DFT (LDA) run on AlPt3 (space group Pm-3m), +2% biaxial (111) strain at constant perpendicular cell length finished: density of states within about 0.2 eV of the Fermi level = 0.714 states/eV per atom, mean Fermi velocity = 3.724 10⁵ m/s
DFT-PBEsol run on Fe5CrSi2 (space group I4/mmm), in the unit cell of CrFe5Al2 (remark: doubtful) finished: computed band gap = 0.00 eV
optB88-vdW run on C4Cl6Ge2O4Ru (space group P21/c), pressure: 3 GPa (remark: doubtful) finished: hole mass (harmonic mean over directions) = 3.657 m_e
DD-r²SCANH run on Al5GaInSb7 (space group R3m) finished: computed smallest direct gap = 1.087 eV
DFT-r2SCAN run on Mo2W3Nb3 (space group Cmm2), uniaxial strain ∥ [100]: +2% finished: lattice constant a = 3.263 Å, lattice constant b = 4.509 Å, lattice constant c = 18.11 Å, density = 12.74 g/cm³, mean distance to the nearest neighbour = 2.757 Å, shortest distance from Nb to its first shell of neighbours = 2.783 Å
DFT-PBEsol run on LiPbSeF (space group P4/nmm) finished: lowest optical phonon at the zone centre (negative if imaginary) = 41.99 cm⁻¹, mean electronic relative permittivity = 6.976, long-wavelength refractive index (mean over directions) = 2.641
DFT-r2SCAN run on Hf2La2O5Se2 (space group I4/mmm), -0.75% biaxial strain parallel to (001) finished: computed band gap = 2.22 eV
SOGGA run on Sn3Ge5S8 (space group Cm), 12% unlike-species pairs, Cm ordering (remark: doubtful: it includes the strain energy of another functional's geometry) finished: formation energy = -0.34 eV per atom